Compound, Symmetry, Case, Method, Outward shift δz of outer Ba atoms with respect to mid-slab [Å]
(001) SnAu2BaS4 surface, C222_1, "terminated by half a layer of Ba, with S beneath", r2SCAN+rVV10, -0.59